DFT results

Fe4YP2 (P4_2/mnm) was studied in DFT-r2SCAN, where its enthalpy of formation equals -0.6 eV atom⁻¹.

Within DFT-r2SCAN, WBiCsO6 (Pnma) is found to have an enthalpy of formation of -1.8 eV atom⁻¹.

ZnCuNiLiSb2 (R3m) was studied in r²SCAN+rVV10, where its enthalpy of formation equals -0.3 eV atom⁻¹.

Within r²SCAN+rVV10, SnMg14Se16 (I4/mmm) is found to have an enthalpy of formation of -1.4 eV atom⁻¹.